Relaxed structures from a DFT study of interstitial Cu near the interface of amorphous Al2O3 on amorphous InGa3Zn2O8

They can include metastable forms and reference structures, such as a clean host or a free molecule. Learned potentials proposed many of the starting structures, and made any amorphous part.

A periodic cell (Al52CuGa30In10O158Zn20, charge +4, net moment 1 μB), relaxed in r2SCAN:
271
Lattice="11 0 0 0 11 0 0 0 25.3497" pbc="T T T"
Ga 8.383 3.873 0.135
O 7.889 9.4 0.137
O 0.297 9.991 0.265
In 2.508 3.931 0.438
Zn 7.465 0.307 0.694
Zn 3.623 0.72 0.681
O 8.94 5.566 0.898
O 6.314 7.022 0.907
Ga 9.612 9.193 0.874
Ga 5.579 5.189 0.992
O 3.742 5.566 1.04
Ga 3.156 7.333 1.111
O 5.745 3.206 1.203
In 10.952 6.168 1.212
O 1.366 7.749 1.249
O 2.962 2.315 1.671
O 8.923 3.068 1.699
O 3.282 10.089 1.658
O 0.278 0.999 1.776
Zn 10.853 2.894 1.793
Cu 8.042 6.937 1.828
Zn 1.413 10.188 1.927
O 8.915 10.562 2.12
O 6.217 0.372 2.184
O 0.785 4.493 2.333
O 9.766 7.799 2.262
Ga 6.004 2.12 2.632
O 3.957 7.808 2.731
O 5.926 5.412 2.875
Ga 10.166 0.384 3.23
Zn 8.36 4.042 3.235
O 7.274 7.968 3.314
Ga 5.582 7.186 3.355
Ga 3.818 9.831 3.396
Ga 2.787 2.019 3.452
In 7.217 10.098 3.518
O 0.325 9.865 3.58
Ga 10.747 8.112 3.84
O 4.606 2.48 3.886
O 7.264 2.536 3.897
O 0.908 6.723 3.903
O 2.743 0.302 3.996
Zn 4.723 4.502 4.011
Ga 1.242 4.798 4.111
O 10.016 1.897 4.285
Zn 2.745 7.135 4.396
O 5.365 9.758 4.372
O 1.756 2.953 4.595
O 3.069 5.237 4.699
O 8.488 5.224 4.666
Zn 8.276 7.052 4.722
O 8.687 10.745 4.87
O 2.925 8.923 4.994
Zn 1.571 10.364 5.136
Ga 8.284 1.608 5.153
O 5.166 7.227 5.177
O 9.765 8.015 5.421
Ga 5.375 2.365 5.618
O 5.789 4.166 5.732
Zn 10.694 2.848 5.891
O 0.49 4.654 5.852
O 6.619 1.086 6.008
Ga 4.568 8.856 5.982
Zn 4.73 5.853 6.399
O 8.756 2.773 6.564
In 2.394 3.811 6.595
In 7.668 4.737 6.602
O 0.47 10.233 6.646
Zn 10.756 6.22 6.743
In 9.178 9.675 6.706
O 3.946 2.345 6.78
O 4.499 10.452 6.977
O 7.119 9.179 7.137
O 1.39 7.047 7.326
Ga 6.281 10.794 7.336
O 0.925 2.389 7.477
O 9.151 5.792 7.559
O 6.227 6.069 7.638
Zn 1.458 0.511 7.833
O 3.61 5.07 7.763
O 4.175 8.071 7.794
Ga 0.865 8.698 7.757
O 8.941 0.214 8.169
O 10.113 8.669 8.36
Ga 4.454 1.91 8.493
In 8.064 2.131 8.54
O 6.144 1.144 8.657
Zn 2.898 6.711 8.696
Ga 3.842 9.815 8.697
O 7.129 4.002 8.774
In 6.185 7.845 8.775
O 1.972 9.636 8.816
Ga 5.396 4.85 8.911
O 3.179 0.732 8.967
Ga 0.369 2.739 9.254
Zn 8.832 5.11 9.332
O 9.633 3.223 9.551
O 5.505 9.708 9.593
O 4.559 3.302 9.684
O 0.26 0.899 9.797
O 1.641 3.969 9.784
Ga 9.502 7.882 9.882
Ga 9.612 10.957 9.897
O 4.857 6.31 9.96
O 7.779 7.303 9.975
Zn 1.932 0.105 10.429
O 10.063 6.231 10.441
O 2.062 6.997 10.53
Zn 6.293 0.208 10.567
O 8.192 1.01 10.597
Ga 3.107 3.373 10.812
O 9.838 9.442 10.961
In 0.805 5.43 11.158
O 3.038 9.807 11.26
O 2.482 1.803 11.544
In 9.151 2.587 11.694
Zn 7.903 6.321 11.747
Ga 4.501 6.364 11.768
Ga 2.223 8.306 11.852
O 5.334 1.027 12.036
O 0.019 3.531 11.967
O 3.524 4.71 12.025
O 8.213 4.45 12.132
O 6.13 6.891 12.421
Zn 3.703 0.163 12.508
O 10.312 1.092 12.821
Ga 1.09 1.599 12.795
Ga 9.899 9.088 12.828
O 3.512 7.471 12.931
O 8.551 7.825 12.977
O 0.683 8.344 12.984
O 0.68 5.65 13.275
O 1.976 0.079 13.448
Ga 6.199 1.871 13.381
Ga 6.787 8.248 13.527
O 8.046 2.131 13.634
O 5.99 3.68 13.657
Al 0.082 4.072 13.677
Zn 4.111 4.135 13.74
Al 7.828 4.09 13.829
O 6.614 10.042 13.752
O 1.297 2.867 14.084
Al 0.759 7.069 14.258
O 9.753 10.026 14.41
Ga 9.478 0.944 14.577
O 9.578 4.066 14.596
O 7.526 5.592 14.811
Al 3.78 7.5 14.76
O 4.239 5.709 14.991
O 3.401 9.31 15.029
O 5.552 1.362 15.094
O 5.806 7.623 15.074
Al 2.022 10.472 15.072
O 2.14 6.807 15.27
O 10.394 7.281 15.32
Al 6.531 10.857 15.282
O 3.323 3.428 15.488
Al 5.902 5.797 15.614
Al 8.837 6.484 15.692
Al 1.498 2.5 15.838
O 8.12 0.374 15.903
O 10.58 1.907 15.903
Al 2.603 5.131 15.862
Al 9.994 8.995 15.902
O 2.336 0.925 16.018
O 0.736 9.645 16.017
Al 4.847 2.707 16.125
O 8.321 8.201 16.073
O 0.898 4.287 16.159
Al 9.907 3.591 16.385
O 5.868 4.135 16.475
O 5.809 9.832 16.503
Al 4.134 9.393 16.641
Al 6.64 8.22 16.703
O 8.191 2.902 16.944
O 9.085 5.217 16.957
O 4.161 7.693 16.996
O 6.739 6.385 17.192
Al 7.395 4.446 17.339
Al 8.1 1.238 17.448
O 4.409 1.944 17.62
O 2.732 5.325 17.611
Al 1.254 9.62 17.731
O 3.032 10.181 17.668
O 1.65 2.504 17.787
Al 2.798 1.016 17.88
Al 2.987 7.003 18.085
O 10.29 9.097 18.092
O 10.417 3.47 18.229
Al 1.274 4.33 18.182
O 1.509 7.956 18.237
O 6.662 0.665 18.328
O 6.964 8.571 18.439
O 9.476 0.81 18.486
Al 0.044 1.796 18.532
O 1.018 0.172 18.587
O 0.246 5.727 18.702
Al 7.362 6.861 18.909
Al 10.846 7.443 18.87
Al 9.564 5.037 18.967
O 7.596 4.798 19.082
O 9.113 6.873 19.139
Al 5.233 1.603 19.162
Al 6.545 10.114 19.294
Al 9.593 10.241 19.326
O 3.522 0.953 19.65
O 3.61 6.815 19.72
O 4.964 9.337 19.849
O 2.01 4.19 19.977
O 6.006 2.953 20.124
O 6.119 6.497 20.154
O 8.074 10.076 20.231
O 0.569 1.861 20.259
Al 1.143 0.13 20.454
Al 6.25 4.728 20.489
O 5.799 0.49 20.615
O 2.325 9.755 20.634
O 9.822 4.641 20.72
Al 3.029 5.456 20.657
O 0.288 7.546 20.683
Al 4.92 7.734 20.653
O 10.609 10.245 20.747
Al 3.979 10.586 20.723
Al 1.463 3.004 21.184
O 4.441 4.694 21.424
Al 6.595 1.856 21.463
Al 0.107 5.674 21.544
Al 1.887 8.245 21.591
O 1.812 6.326 21.661
O 6.291 8.662 21.677
O 8.294 2.269 21.927
Al 7.768 9.651 21.907
O 7.246 4.842 22.02
O 3.698 8.058 21.974
Al 8.848 4.038 22.078
O 2.832 2.42 22.197
O 1.146 0.391 22.261
O 0.661 4.024 22.367
O 4.042 10.915 22.543
Al 10.761 10.214 22.586
Al 4.208 3.426 22.661
O 9.241 9.086 22.678
O 5.702 2.485 22.849
O 7.193 0.07 22.907
O 10.044 6.059 22.852
Al 2.596 0.845 23.056
O 0.939 8.85 23.054
Al 8.52 1.351 23.468
Al 6.689 5.735 23.453
Al 9.416 7.504 23.505
Al 4.248 7.899 23.61
Al 5.481 10.787 23.6
O 5.166 6.459 23.693
O 10.047 0.509 23.833
O 9.335 3.725 23.826
O 7.704 7.154 23.824
Al 0.095 4.05 24.021
O 5.452 9.114 24.221
O 4.082 3.5 24.419
O 2.149 0.671 24.713
O 2.91 8.044 24.726
Al 5.76 2.642 24.763
O 6.707 4.516 24.785
Al 1.093 8.465 24.839
O 5.226 0.885 24.94
O 7.624 1.942 24.888
O 1.011 5.219 24.973
O 10.331 7.801 24.983
Al 6.753 8.156 24.963
O 0.471 2.685 25.114
Al 0.417 0.859 25.198

A periodic cell (Al52CuGa30In10O158Zn20, charge +4, net moment 1 μB), relaxed in r2SCAN:
271
Lattice="11 0 0 0 11 0 0 0 25.3497" pbc="T T T"
Ga 8.346 3.763 0.065
O 7.829 9.316 0.121
O 0.328 10.01 0.256
In 2.477 3.879 0.393
Zn 7.199 0.169 0.551
Zn 3.626 0.708 0.676
Ga 9.588 9.259 0.804
Ga 5.594 5.118 0.962
O 3.765 5.515 1.022
O 6.429 6.947 0.968
O 8.874 5.622 1.093
Ga 3.174 7.272 1.074
O 5.769 3.168 1.167
In 10.971 6.198 1.302
O 1.407 7.795 1.302
O 0.274 1.05 1.745
O 2.989 2.317 1.673
O 8.935 3.262 1.706
O 3.288 10.112 1.701
Zn 10.84 2.93 1.823
Cu 8.075 7.059 1.842
Zn 1.411 9.934 1.923
O 8.94 10.563 2.086
O 6.189 0.39 2.189
O 9.728 7.808 2.251
O 0.775 4.523 2.398
Ga 6.041 2.144 2.634
O 3.984 7.768 2.695
O 5.957 5.338 2.853
Ga 10.216 0.38 3.186
Zn 8.183 4.314 3.198
Ga 5.617 7.146 3.231
O 7.258 8.049 3.18
Ga 3.878 9.923 3.416
Ga 2.805 2.028 3.451
In 7.271 10.151 3.469
O 0.305 9.804 3.589
O 7.333 2.621 3.835
O 4.636 2.489 3.878
Ga 10.544 8.092 3.931
Zn 4.693 4.51 4.007
O 0.798 6.763 3.953
O 2.77 0.333 4.062
Ga 1.264 4.838 4.16
Zn 2.652 7.22 4.242
O 10.102 1.898 4.255
O 5.429 9.812 4.371
O 1.862 3.026 4.618
O 3.105 5.381 4.674
O 8.349 5.467 4.673
O 8.702 10.814 4.843
O 3.037 8.913 4.964
Ga 8.33 1.678 5.085
Zn 7.748 7.247 5.072
O 5.571 7.262 5.148
Zn 1.593 10.301 5.115
O 9.489 8.073 5.416
Ga 5.369 2.393 5.627
O 5.777 4.19 5.721
Zn 10.745 2.82 5.88
O 0.52 4.644 5.893
Ga 4.69 8.861 5.944
O 6.655 1.151 5.98
Zn 4.761 5.928 6.341
O 8.797 2.803 6.529
In 7.694 4.74 6.571
O 0.489 10.203 6.627
In 2.412 3.804 6.653
In 9.197 9.739 6.694
O 3.962 2.346 6.803
Zn 10.772 6.156 6.846
O 4.533 10.464 6.94
O 7.117 9.195 7.079
Ga 6.31 10.835 7.276
O 1.384 7.037 7.357
O 0.943 2.368 7.48
O 9.145 5.786 7.594
O 6.25 6.09 7.614
O 3.649 5.109 7.72
O 4.223 8.06 7.71
Zn 1.473 0.491 7.833
Ga 0.859 8.69 7.777
O 8.955 0.238 8.158
O 10.11 8.704 8.372
Ga 4.481 1.905 8.511
In 8.078 2.146 8.516
O 6.168 1.135 8.643
Ga 3.873 9.82 8.642
O 7.121 4.003 8.741
Zn 2.928 6.725 8.697
In 6.197 7.846 8.782
O 2.012 9.623 8.79
Ga 5.393 4.862 8.871
O 3.207 0.718 8.961
Ga 0.377 2.728 9.264
Zn 8.815 5.106 9.362
O 9.638 3.216 9.542
O 5.502 9.692 9.587
O 4.558 3.319 9.671
O 0.281 0.88 9.778
O 1.657 3.967 9.758
O 4.849 6.321 9.935
Ga 9.51 7.882 9.885
Ga 9.622 10.956 9.892
O 7.79 7.29 9.97
Zn 1.967 0.111 10.432
O 10.086 6.234 10.424
O 2.086 7.001 10.53
Zn 6.302 0.196 10.561
O 8.201 1.006 10.585
Ga 3.114 3.373 10.815
O 9.836 9.444 10.96
In 0.822 5.432 11.148
O 3.042 9.805 11.274
O 2.481 1.805 11.54
In 9.157 2.579 11.694
Zn 7.897 6.324 11.761
Ga 4.491 6.377 11.757
O 0.024 3.537 11.942
Ga 2.227 8.308 11.866
O 5.334 1.021 12.023
O 3.525 4.717 12.019
O 8.219 4.451 12.117
O 6.122 6.909 12.399
Zn 3.723 0.134 12.537
O 10.323 1.101 12.824
Ga 1.108 1.588 12.814
Ga 9.897 9.09 12.826
O 3.514 7.471 12.943
O 8.542 7.834 12.967
O 0.677 8.341 12.978
O 0.677 5.651 13.26
Ga 6.194 1.873 13.372
O 1.99 0.074 13.465
Ga 6.779 8.255 13.525
O 8.044 2.13 13.621
O 5.991 3.685 13.635
Al 0.078 4.072 13.657
Zn 4.114 4.154 13.745
O 6.602 10.05 13.745
Al 7.831 4.09 13.82
O 1.298 2.88 14.081
Al 0.758 7.064 14.251
O 9.75 10.032 14.402
Ga 9.477 0.95 14.584
O 9.581 4.058 14.584
O 7.531 5.593 14.797
Al 3.781 7.506 14.788
O 4.246 5.715 14.998
O 3.408 9.318 15.036
O 5.546 1.369 15.083
O 5.821 7.624 15.072
Al 2.028 10.474 15.1
O 2.135 6.803 15.261
O 10.39 7.28 15.304
Al 6.524 10.862 15.281
O 3.322 3.442 15.491
Al 5.912 5.798 15.617
Al 8.835 6.483 15.694
Al 1.494 2.515 15.842
O 8.116 0.376 15.901
O 10.582 1.912 15.901
Al 2.604 5.143 15.876
Al 9.994 8.994 15.886
O 2.328 0.947 16.015
O 0.722 9.646 16.026
Al 4.842 2.709 16.127
O 8.328 8.206 16.068
O 0.896 4.293 16.176
Al 9.914 3.593 16.389
O 5.878 4.131 16.47
O 5.807 9.833 16.499
Al 6.649 8.229 16.701
Al 4.134 9.396 16.663
O 8.198 2.891 16.937
O 9.095 5.213 16.948
O 4.152 7.686 16.965
O 6.76 6.381 17.186
Al 7.409 4.435 17.337
Al 8.092 1.229 17.458
O 4.403 1.938 17.614
O 2.737 5.342 17.623
O 2.991 10.184 17.639
Al 1.231 9.611 17.75
O 1.643 2.51 17.798
Al 2.781 1.013 17.879
Al 3.02 7.017 18.12
O 10.299 9.089 18.127
Al 1.299 4.332 18.206
O 6.658 0.656 18.342
O 10.405 3.467 18.25
O 1.515 7.944 18.253
O 6.988 8.572 18.429
O 9.466 0.802 18.501
Al 0.035 1.794 18.549
O 1.008 0.178 18.597
O 0.258 5.705 18.764
Al 7.377 6.874 18.9
Al 10.856 7.433 18.891
Al 9.568 5.023 18.996
O 7.623 4.76 19.082
O 9.123 6.854 19.141
Al 5.22 1.585 19.156
Al 6.513 10.09 19.325
Al 9.562 10.229 19.35
O 3.505 0.949 19.641
O 3.674 6.833 19.733
O 4.908 9.348 19.738
O 2.076 4.191 19.985
O 5.986 2.953 20.125
O 6.147 6.488 20.13
O 0.572 1.873 20.274
O 8.054 10.04 20.258
Al 1.129 0.129 20.461
Al 6.268 4.732 20.466
O 5.784 0.482 20.622
O 2.3 9.742 20.635
Al 3.089 5.483 20.66
O 0.276 7.524 20.71
Al 5.048 7.832 20.695
Al 3.967 10.543 20.669
O 9.808 4.668 20.783
O 10.594 10.254 20.759
Al 1.501 3.007 21.18
Al 6.585 1.837 21.439
O 4.478 4.729 21.491
Al 0.16 5.668 21.539
O 1.853 6.337 21.642
Al 1.914 8.234 21.592
O 6.323 8.531 21.829
O 8.289 2.206 21.932
Al 7.725 9.504 21.916
O 7.25 4.809 22.007
O 3.721 8.046 21.99
Al 8.821 3.943 22.057
O 2.863 2.391 22.172
O 1.137 0.381 22.271
O 0.728 4.036 22.368
O 4.029 10.879 22.524
Al 4.221 3.397 22.642
Al 10.758 10.194 22.585
O 9.263 9.035 22.69
O 5.708 2.446 22.843
O 7.203 10.995 22.926
Al 2.6 0.827 23.035
O 10.317 6.052 23.009
O 0.951 8.839 23.059
Al 6.745 5.726 23.435
Al 8.494 1.229 23.45
Al 9.51 7.474 23.529
Al 5.48 10.739 23.546
Al 4.282 7.964 23.614
O 10.051 0.484 23.85
O 9.322 3.816 23.806
O 5.358 6.639 23.945
O 7.854 7.017 23.9
Al 0.073 4.257 23.984
O 5.405 9.162 24.346
O 4.095 3.486 24.402
O 2.171 0.734 24.707
Al 5.759 2.612 24.729
O 6.704 4.481 24.75
O 2.907 8.001 24.716
Al 1.106 8.462 24.829
O 5.273 0.841 24.931
O 7.645 1.924 24.865
Al 6.7 8.023 24.855
O 10.357 7.813 25.042
O 0.467 2.786 25.086
O 1.04 5.298 25.057
Al 0.437 0.92 25.203

A periodic cell (Al52CuGa30In10O158Zn20, charge +1), relaxed in r2SCAN:
271
Lattice="11 0 0 0 11 0 0 0 25.3497" pbc="T T T"
Ga 8.413 3.771 0.03
O 9.718 5.066 0.082
O 7.872 9.389 0.107
In 2.495 3.896 0.281
O 0.344 10.059 0.271
Zn 7.27 0.228 0.509
Zn 3.641 0.776 0.659
Ga 9.614 9.229 0.837
Ga 5.641 5.164 0.946
O 3.809 5.509 1.048
O 6.391 6.995 0.953
Ga 3.233 7.27 1.019
O 5.763 3.184 1.16
In 0.063 6.217 1.173
O 1.471 7.851 1.259
O 2.973 2.372 1.64
O 0.188 1.195 1.699
Zn 10.662 3.093 1.678
Cu 8.126 7.061 1.741
O 3.333 10.201 1.723
O 8.692 3.288 1.797
Zn 1.477 9.881 1.868
O 6.261 0.392 2.173
O 9.834 7.737 2.236
O 8.96 10.502 2.16
O 0.677 4.575 2.397
Ga 6.043 2.138 2.608
O 4.042 7.797 2.638
O 6.03 5.346 2.883
Ga 10.25 0.443 3.1
Zn 8.006 4.257 3.273
Ga 5.666 7.176 3.264
Ga 2.752 2.087 3.408
O 7.263 8.049 3.501
O 0.359 9.881 3.529
Ga 3.848 9.999 3.454
In 7.247 10.127 3.512
O 4.602 2.516 3.841
Ga 10.757 8.128 3.836
O 0.986 6.807 3.94
O 7.196 2.546 3.996
Zn 4.684 4.532 3.958
O 2.745 0.414 4.08
Ga 1.22 4.879 4.121
O 10.03 1.807 4.324
Zn 2.868 7.184 4.255
O 5.375 9.904 4.436
O 1.733 3.007 4.585
O 3.069 5.258 4.688
O 8.494 5.275 4.763
Zn 8.29 7.101 4.765
O 2.935 8.983 4.94
O 8.594 10.733 4.982
O 5.07 7.249 5.097
Zn 1.541 10.388 5.106
Ga 8.313 1.606 5.179
O 9.829 8.024 5.455
Ga 5.427 2.425 5.556
O 5.784 4.237 5.709
Zn 10.719 2.877 5.833
O 0.489 4.696 5.868
Ga 4.563 8.886 5.95
O 6.646 1.187 6.13
Zn 4.726 5.896 6.376
O 8.795 2.802 6.579
In 2.416 3.828 6.552
In 7.665 4.757 6.645
O 3.99 2.382 6.746
In 9.161 9.678 6.73
O 0.483 10.241 6.655
Zn 10.73 6.243 6.752
O 4.497 10.46 6.997
O 7.102 9.186 7.202
Ga 6.278 10.816 7.331
O 1.364 7.044 7.395
O 0.939 2.413 7.462
O 9.143 5.82 7.622
O 6.206 6.09 7.648
Zn 1.464 0.531 7.804
O 3.61 5.087 7.755
O 4.161 8.073 7.775
Ga 0.856 8.71 7.765
O 8.932 0.222 8.195
O 10.106 8.687 8.381
Ga 4.448 1.912 8.459
In 8.045 2.133 8.535
O 6.12 1.125 8.71
Zn 2.877 6.71 8.72
Ga 3.835 9.806 8.692
O 7.099 4.002 8.767
In 6.16 7.857 8.797
O 1.972 9.621 8.839
O 3.155 0.744 8.93
Ga 5.35 4.856 8.896
Ga 0.36 2.74 9.229
Zn 8.827 5.101 9.374
O 9.629 3.225 9.568
O 4.523 3.298 9.67
O 5.454 9.687 9.653
O 0.251 0.903 9.784
O 1.611 3.959 9.823
Ga 9.488 7.887 9.895
Ga 9.596 10.976 9.926
O 4.827 6.308 9.971
O 7.76 7.323 9.993
Zn 1.928 0.089 10.405
O 10.041 6.243 10.485
Zn 6.267 0.216 10.582
O 8.18 1.033 10.616
O 2.05 6.96 10.574
Ga 3.087 3.347 10.825
O 9.819 9.449 10.976
In 0.764 5.399 11.219
O 3.007 9.793 11.277
O 2.468 1.757 11.526
In 9.175 2.602 11.728
Zn 7.88 6.329 11.76
Ga 4.468 6.36 11.786
Ga 2.201 8.291 11.877
O 3.532 4.681 12.037
O 5.309 1.012 12.065
O 0.006 3.547 12.078
O 8.161 4.445 12.105
O 6.102 6.902 12.421
Zn 3.686 0.128 12.537
O 10.297 1.03 12.796
Ga 1.074 1.531 12.783
Ga 9.879 9.096 12.849
O 3.499 7.474 12.96
O 8.522 7.839 12.979
O 0.651 8.335 12.99
O 0.71 5.652 13.309
Ga 6.191 1.851 13.406
O 1.968 0.025 13.477
Ga 6.761 8.243 13.55
O 8.038 2.107 13.628
O 5.984 3.663 13.664
Zn 4.101 4.114 13.764
Al 7.821 4.093 13.818
O 6.585 10.039 13.776
Al 0.183 4.074 13.865
O 1.392 2.778 14.029
Al 0.743 7.078 14.281
O 9.731 10.016 14.437
Ga 9.458 0.929 14.582
O 9.54 4.043 14.571
O 7.504 5.603 14.786
Al 3.772 7.51 14.81
O 4.22 5.705 14.993
O 5.535 1.354 15.118
O 5.792 7.612 15.092
O 3.418 9.315 15.075
Al 2.035 10.466 15.128
O 2.127 6.838 15.285
O 10.365 7.282 15.322
Al 6.503 10.84 15.318
O 3.322 3.434 15.511
Al 5.888 5.785 15.624
Al 8.808 6.485 15.704
Al 1.518 2.515 15.806
O 0.85 4.308 15.829
Al 2.559 5.146 15.846
O 8.098 0.363 15.914
O 10.573 1.917 15.852
Al 9.984 8.991 15.947
O 2.325 0.948 16.029
O 0.718 9.645 16.035
O 8.302 8.204 16.079
Al 4.827 2.696 16.158
Al 9.862 3.573 16.364
O 5.858 4.122 16.479
O 5.788 9.803 16.525
Al 6.633 8.204 16.733
Al 4.117 9.363 16.725
O 8.168 2.876 16.927
O 9.057 5.191 16.925
O 4.123 7.649 16.998
O 6.742 6.361 17.185
Al 7.387 4.421 17.353
Al 8.061 1.22 17.471
O 4.378 1.934 17.644
O 2.668 5.309 17.593
O 2.962 10.194 17.638
O 1.637 2.589 17.752
Al 1.209 9.623 17.77
Al 2.753 1.022 17.894
Al 2.962 6.983 18.142
O 10.287 9.125 18.119
O 10.411 3.483 18.188
O 6.63 0.635 18.327
O 1.5 7.963 18.255
Al 1.321 4.346 18.364
O 9.466 0.837 18.477
Al 0.024 1.828 18.544
O 6.961 8.537 18.453
O 1.004 0.235 18.566
O 0.24 5.732 18.607
Al 9.583 5.062 18.941
Al 7.359 6.841 18.926
Al 10.861 7.439 18.987
O 7.618 4.734 19.086
O 9.1 6.854 19.091
Al 5.194 1.557 19.189
Al 6.476 10.061 19.342
Al 9.563 10.273 19.348
O 4.833 9.322 19.636
O 3.446 0.933 19.658
O 3.606 6.796 19.754
O 2.026 4.262 20.079
O 6.093 6.434 20.098
O 5.987 2.878 20.151
O 8.053 10.094 20.214
O 0.593 1.942 20.251
Al 1.147 0.181 20.453
Al 6.237 4.672 20.486
O 5.721 0.406 20.575
Al 5.035 7.829 20.636
O 2.238 9.732 20.601
O 9.9 4.707 20.694
O 0.281 7.48 20.713
Al 3.915 10.479 20.66
Al 3.08 5.518 20.819
O 10.579 10.369 20.751
Al 1.425 3.062 21.286
Al 6.624 1.668 21.479
O 4.522 4.688 21.461
Al 1.844 8.156 21.539
Al 0.24 5.771 21.576
O 8.323 2.177 21.709
O 6.368 8.564 21.656
Al 8.866 3.928 21.882
O 1.974 6.3 21.915
O 3.743 8.15 21.918
Al 7.724 9.585 21.888
O 7.3 4.821 21.974
O 1.154 0.438 22.249
O 2.856 2.441 22.186
O 0.646 4.072 22.45
O 4.02 10.907 22.518
Al 4.27 3.381 22.627
Al 10.756 10.245 22.568
O 9.248 9.097 22.686
O 7.132 0.102 22.785
O 5.758 2.443 22.83
Al 2.609 0.866 23.029
O 10.206 6.031 22.979
O 0.95 8.892 23.034
Al 8.739 1.631 23.41
Al 6.765 5.741 23.402
Al 9.49 7.511 23.503
Al 4.302 7.937 23.538
Al 5.49 10.761 23.522
O 9.302 3.435 23.57
O 10.102 0.566 23.833
O 5.288 6.542 23.789
O 7.819 7.084 23.88
Al 10.905 4.449 24.082
O 5.468 9.135 24.246
O 4.155 3.473 24.383
O 2.174 0.792 24.702
Al 5.806 2.619 24.719
O 2.964 8.071 24.687
O 6.764 4.518 24.752
Al 1.145 8.514 24.783
O 5.295 0.843 24.927
O 7.672 1.941 24.853
O 1.261 5.399 24.941
Al 6.751 8.085 24.911
O 10.389 7.865 24.993
O 0.454 2.868 25.099
Al 0.439 1.002 25.197
